Simulation summary

r2SCAN gives a neutral Ir vacancy (site 1 of 4) in W2Ir9Pt (P4/mmm) (48-atom cell) a DOS within ~0.4 eV of E_F of 0.639 states/eV per atom.